Calculated properties

The etch step *RuF3 + *F → RuF4(g) (the Ru is an adatom, and takes F from the terrace) on Ru(10-10) with 1.1 F per nm² on its terrace (0.92 nm² cell) was studied in RPBE//r²SCAN+rVV10 (remark: not checked against measurements; its electronic state is in doubt; r2SCAN+rVV10's magnetism here may be an artefact; the initial surface has a lower form; the open-shell product is less sure), where its ΔEr for forming the separated products equals 3.58 eV.

Within ωB97M-V/SMD//B3LYP-D4, the breaking of the Si-Ge bond in a cluster model of SiGe, SiH2(GeH3)-GeH3, by HF with H3O⁺ participation in the aqueous phase (extra explicit H2O: 3, etchant: 1 mol/L, preassociated, mechanism: associative) (remark: this method missed its lab check) is found to have a G_rel of the reactant complex (RC) at 25 °C, with the infinitely separated reactants set to zero of 28.3 kJ/mol, a Gibbs free energy at 25 °C of adduct intermediate Int1 referenced to the infinitely separated reactants of 109.6 kJ/mol, a Gibbs free energy of the second intermediate (bond cleaved, new group on the central atom) relative to the separated reactants at 25 °C of 128.7 kJ/mol and a product-complex free energy at 25 °C, referenced to the free reactants of -39.4 kJ/mol.

Within DFT-HSE06, a near-interface Al-O bond (regular, non-defective) in the Al2SiO5/GaN(0001) stack (1.1 Å into the amorphous Al2SiO5 from interface 2, the N face, (000-1), of GaN against Al2SiO5, total charge 0, reaction: Al-O + H2 → Al-H + H-O) (remark: one path at one site in one model; the bonds that change differ from those named; not checked against measurements) is found to have a ΔEIS vs. neutral site + H2(g) of 1.50 eV and a ΔETS vs. neutral site + H2(g) of 2.75 eV.

The reaction O-Sn(OMe)3* + NH3 → O-Sn(NH2)(OMe)2* + MeOH (co-reactant's ligand exchange; following O-H* + Sn(OMe)4 → O-Sn(OMe)3* + MeOH; the grafted Sn is bonded to one O and one OH of the surface) on α-cristobalite SiO2(101) at a hydroxyl coverage of 4.9 nm⁻² (one OH per silanol Si) (periodic cell with a 1.63 nm² cross section) was studied in r²SCAN+rVV10 (remark: not checked against measurements), where its energy of adsorption of the unreacted species (exothermic taken as negative) equals -1.18 eV, its E(separated products) − E(separated reactants) equals 0.51 eV, its ΔE_rxn (separated reactants → separated products, best site found) equals 0.15 eV, its energy change on going from infinitely separated reactants to surface-bound products, before any desorb equals -0.52 eV and its desorption energy of the gas-phase product equals 1.03 eV.

Within LAK ΔSCF on r²SCAN geometries, a Ga atom (with a share of the trapped electrons; neighbours O at 1.90, 1.92 and 1.97 Å; nearest metal Ga at 2.52 Å; 4.04 Å from the defect) at interstitial H (charge -1; as a hydroxyl; nearest metals Zn at 2.3 Å, Ga at 2.5 Å, Ga at 3.1 Å, Zn at 3.4 Å and Ga at 3.4 Å) in amorphous gallium zinc oxide with an atomic Ga:Zn ratio of 2:1 (remark: not checked against measurements; a learned potential made the glass; metals trap two of the electrons; without the cell's charged background, about 0.2 eV higher per unit of positive charge) is found to have a Ga 2p core-level binding energy shift relative to the Ga average in the defect-free film of -0.47 eV.

Within LAK on r²SCAN geometries, an O atom (bonded to 1 Ga and 3 Zn; 3.20 Å from the defect) at an O vacancy (charge +2; the missing O was bonded to 3 Ga; nearest metals Ga at 1.8 Å, Ga at 1.8 Å, Ga at 2.3 Å, Zn at 3.3 Å and Zn at 3.4 Å) in amorphous Ga-Zn oxide (Ga:Zn = 1:1) (remark: such values missed their lab check; a learned potential made the glass; includes a lasting rearrangement of the glass) is found to have a ¹⁷O NMR quadrupolar coupling parameter C_Q of -2.24 MHz.

CH2NC(CH3)NCH adsorbed on Al/Ru-terminated RuAl(110) was studied in r²SCAN+rVV10//rev-vdW-DF2 (remark: the same calculation in rev-vdW-DF2 missed its lab check; some starts fell apart, so it may be short-lived; the slab's lower magnetic state isn't used), where its formation energy E_f with respect to gaseous CH4, NH3 and H2 equals 4.22 eV.

Within r²SCAN+rVV10 on rescaled rev-vdW-DF2 geometries, outward migration of oxygen at the Rh(211) stepped surface (adsorbed oxygen at 9.9 atoms per nm² (7 per cell), only the most loosely bound atom below the surface, moving from its most favorable site between 2.15 and 4.3 Å deep to the most favorable one at most 2.15 Å deep) (remark: not checked against measurements; the slab may have a lower magnetic state; a whole plane shifted sideways, so it may depend on the slab's size; a lower route may have been missed; not the effective barrier, as the route passes a lower minimum that would trap the atom) is found to have an energy of the saddle point relative to the starting site, without zero-point energy of 1.34 eV.

A Zn atom (bonded to 4 O; 3.29 Å from the defect) at an O vacancy with one H 2.3 Å away (charge -1; as H on metal; the missing O was bonded to 1 In and 2 Ga; the metals nearest to the vacant site are Ga at 1.7 Å, In at 1.7 Å, Ga at 2.2 Å, Zn at 3.2 Å and In at 3.2 Å) in amorphous In-Ga-Zn oxide (In:Ga:Zn = 2:1:1) was studied in DFT-r2SCAN (remark: not checked against measurements; a learned potential made the glass; it may ionize in a larger cell; metals trap two of the electrons, and in HSE06 such forms are almost never as stable as charge +1; without the cell's charged background, about 0.2 eV higher per unit of positive charge; with the core hole its sign may differ), where its initial-state chemical shift of the Zn 1s binding energy from its mean in the defect-free film equals -0.05 eV and its initial-state Zn 1s core-level shift (CLS) from the same atom's binding energy in the pristine structure equals 0.12 eV.

gaseous MoCl3(NMe2) (name: trichloro(dimethylamido)molybdenum) was studied in binary-encounter-Bethe (BEB) theory on G0W0 levels//ωB97X-D3(BJ) (remark: not checked against measurements), where its electron-impact total ionization cross section (TICS) at 10 eV equals 0.256 Å², its electron-impact total ionization cross section (TICS) at 12 eV equals 0.971 Å², its electron-impact total ionization cross section (TICS) at 15 eV equals 4.01 Å², its electron-impact total ionization cross section (TICS) at 20 eV equals 9.60 Å², its electron-impact total ionization cross section (TICS) at 30 eV equals 17.1 Å² and its electron-impact total ionization cross section (TICS) at 50 eV equals 22.9 Å².

Within DFT-HSE06, O_i defect in amorphous In-Ga-Zn oxide, cation ratio In:Ga:Zn = 5:1:6 (at a site where it rests at charge 0 as a peroxide ion, with O bonded to In at 2.17 Å, Zn at 2.21 Å, In at 2.55 Å, and O bonded to In at 2.13 Å, In at 2.38 Å, In at 2.41 Å) (remark: a learned potential made the glass; not checked against measurements, and a related check on crystals missed; the RPA puts such levels lower in energy; one site in one model) is found to have a (0/2-) CTL below the CBM of 0.75 eV.

Within r²SCAN + T-matrix and Boltzmann transport, a Cu dopant on a Si site (CuSi) in 3C-silicon carbide (300 K, defect conc. 1E20/cm3, q = -1, 2 unpaired e⁻, relaxation-time approx., excl. free-carrier scattering) (remark: this method missed its lab check on dopants that give free carriers; the defect's scattering is probably a little low; leaves out scattering by the defect's spin or reorientation; may not be converged in the phonon mesh; rough, as its electronic state depends on the k-points; sensitive to a small gap between the defect's levels) is found to have an upper cutoff frequency for 50% of the cumulative phonon thermal conductivity of 4.5 THz and a phonon mean free path Λ corresponding to a normalized cumulative thermal conductivity of 50% of 110 nm.